Ni₂Al₃ (P-3m1), vacancy-assisted Bi migration, on the Al sublattice, in a pair with one Al vacancy by r2SCAN (remark: in the lowest pair an atom of Ni has filled the Al vacancy and left its own site empty) -> QTAIM charge of Bi in the ground-state configuration -0.17 e, magnetic moment of the bismuth atom in the minimum-energy configuration 0 μB, ground-state relaxation volume 1.2 Å3, closest Bi-Ni contact in the lowest-energy structure 2.60 angstrom, closest Bi-Al contact in the lowest-energy structure 2.87 angstrom